Simulation summary

1. C4H5BrClN3 in P-1, No. 2: LDA electron effective mass m* 3.78 m_0
2. SnSi5C6 in R3, No. 146, -3% strain along [0001], no Poisson relaxation: r2SCAN+rVV10 (remark: doubtful) electron effective mass m* 0.37 m_0